Simulation summary

| compound | symmetry | system | method | remark | isotropic HFCC for lanthanum-139 [MHz] | ¹³⁹La dipolar hyperfine term A_dip (A∥ = A_iso + 2A_dip) [MHz] |
|---|---|---|---|---|---|---|
| hexagonal La2O3 | P-3m1 | Mn on La's site, charge +1, spin 3/2, about Cs symmetry, nucleus: La with 7 O at 2.32 to 2.71 Å, 3.36 Å from the atom with the most spin, mean of 3 alike | HSE06 hybrid DFT | hardly checked against measurements for such a metal; this charge is never the stable one; the isotropic part lacks core polarization | 14.4 | 1.32 |